DFT results

Q: What does HSE06 give for C on O's site next to La on Hf's site in monoclinic HfO2 (P21/c) (charge -2, spin 1/2, on the O site with 4 Hf at a mean 2.20 Å, about C1 symmetry, nucleus: Hf with 6 O at 2.09 to 2.26 Å and 1 C at 2.20 Å, 2.2 Å from the atom with the most spin) (remark: the isotropic part lacks core polarization)?
A: The Hf-177 isotropic HFCC is -22.1 MHz and the ¹⁷⁷Hf anisotropic hyperfine parameter b (A∥ = a + 2b) is 0.85 MHz.